| formula | symmetry | functional | density [g/cm³] | energy above the lowest-energy combination of other phases [meV atom⁻¹] | cohesive energy [eV per atom] |
|---|---|---|---|---|---|
| Sc₂VO₄(PO₄) | I4̄m2 | r2SCAN meta-GGA | 3.73 | 8 | 6.38 |